1. LiCaVO4 [I212121]: r2SCAN+U calculated minimum direct band gap 4.05 eV